Calculated properties

r2SCAN with semicore states run on amorphous InGaZnO₄ (a-InGaZnO₄), Ga atom (bonded to 4 O at 1.79 to 1.89 Å), melt-quench model no. 7, without defects (remark: such values missed their lab check; a learned potential made the glass) finished: C_Q(⁷¹Ga) = -19.2 MHz